{"compound": "CrRh7", "space_group": "Fm-3m", "method": "r2SCAN meta-GGA", "nearest-neighbour Cr–Rh distance [Å]": 2.68, "smallest rhodium–rhodium separation d_min [Å]": 2.68}
{"compound": "Ca₂InZn₃", "space_group": "Cm, no. 8", "method": "r2SCAN meta-GGA", "smallest zinc–zinc separation d_min [Å]": 2.61, "nearest-neighbour Zn–In distance [Å]": 2.72, "nearest-neighbour Ca–Zn distance [Å]": 3.12}